formula	space group	system	theory	remark	result
willemite-II Si3N4	-	uniaxial strain ε = -1.5% along [111]	GFN1-xTB (tight binding)	doubtful	hole effective mass mh* harmonically averaged over directions 2.280 m_0
GeYSb3Te7	P3m1, No. 156	-	DFT-PBEsol	-	hole effective mass mh* harmonically averaged over directions 0.122 m_0
Cd3SSe2	Cm, No. 8	-	DFT-PBEsol	-	hole effective mass mh* harmonically averaged over directions 0.230 m_0
Ga3InP3As	Cm, No. 8	(001)-plane biaxial strain: -3%, cell clamped out of plane	DFT-PBEsol	-	hole effective mass mh* harmonically averaged over directions 0.180 m_0; strain energy Es 24.28 meV per atom; mean biaxial stress (tension positive) -6.144 GPa
SrCaTi2O6	P4mm	+2.4% biaxial strain in the (001) plane	DFT-PBEsol	doubtful	hole effective mass mh* harmonically averaged over directions 1.208 m_0
Hg2B2O5	P-1, No. 2	lattice parameters set to Cd2B2O5 values	DFT-PBEsol	-	hole effective mass mh* harmonically averaged over directions 3.164 m_0
PX-phase TiPbO3	-	-	DFT-PBE	-	hole effective mass mh* harmonically averaged over directions 1.221 m_0
In2GeSiO7	Cm, No. 8	-	PBE+D3	doubtful	hole effective mass mh* harmonically averaged over directions 2.453 m_0
Al7ScN8	Cm, No. 8	-	DFT (LDA)	doubtful	hole effective mass mh* harmonically averaged over directions 0.799 m_0
InAgSeS	I2_12_12_1, No. 24	lattice parameters set to AgGaSeS values	DFT-PBEsol	doubtful: the gap is so narrow that the bands may be inverted	hole effective mass mh* harmonically averaged over directions 0.129 m_0
Hf2PbSiO8	Pm, No. 6	lattice parameters set to TiHf2SiO8 values	DFT-r2SCAN	-	hole effective mass mh* harmonically averaged over directions 2.643 m_0
Zn2Mg2S3Se	Amm2, No. 38	-	DFT-PBE	-	hole effective mass mh* harmonically averaged over directions 0.503 m_0